Computed values

Q: What does an independent-particle absorption spectrum (r²SCAN+D4, shifted to HSE06's gap) give for SbSBr [Pnma, no. 62]?
A: The independent-particle electronic dielectric constant is 7.85, the independent-particle birefringence Δn in the long-wavelength limit is 0.440, the index of refraction n(λ → ∞) at the independent-particle level is 2.80 and the theoretical optical absorption edge minus bandgap is 0.22 eV.